H diffusion along the Σ7 (21-30)[0001] symmetric tilt grain boundary in hcp Ru
functional: RPBE
remark: the same calculation in r2SCAN missed its lab check
E_seg relative to the most stable bulk Ru site (negative = bound): -0.27 eV

Pt diffusion along the coincidence interface of Ru(0001) with Ti-terminated TiN(111), matched at 16:13 surface cells, rotated by 13.9°, TiN strained by 0.3% and 0.3%
functional: RPBE
remark: the same calculation in r2SCAN missed its lab check; an idealized interface
E_seg relative to the most stable bulk Ru site (negative = bound): -0.63 eV